DFT results

Compound; Space group; Method; Atomic volume [Å³ per atom]
Cd4MgSeTe4; P1; hybrid DFT (HSE06); 33.6
Zn3MgC4N8; R-3m, rhombohedral; DFT (PBEsol); 10.6
hafnium titanium chromium silicide (HfTiCrSi2); Cmmm, orthorhombic; DFT (r2SCAN); 15.0
Mg-Ni-Sn compound MgNiSn2; Cmmm, orthorhombic; DFT (r2SCAN); 21.1
La-Y-Hf compound LaY3Hf3; Amm2, orthorhombic; hybrid DFT (HSE06); 28.8
Pd-Cu-In compound Pd4CuIn; C2/m, monoclinic; DFT (PBEsol); 14.8
Ca2Cs2H2Cl3F; Fmmm, orthorhombic; HISS; 25.4
B1 NpSe; -; DFT (r2SCAN); 25.3
tantalum niobium telluride (Ta5NbTe8); Pm, monoclinic; PET-OMat-S (machine-learned potential); 26.4
Ca4AlGa3As4O4; Cm; DFT (r2SCAN); 18.8
AuAsTe; C2/m, monoclinic; DFT (r2SCAN); 25.6
calcium silver nitride (Ca2AgN); Cmcm, orthorhombic; DFT (r2SCAN); 20.3